According to r2SCAN, Al2Ga2Ba in No. 139 has a width of the photon-energy interval showing hyperbolic behaviour of 0.00 eV, a chroma √(a*² + b*²) of 3, a L* value of 82, an a* (+ red, − green) of -2, a colour coordinate b* of -1 and a lowest principal plasma energy of 2.44 eV.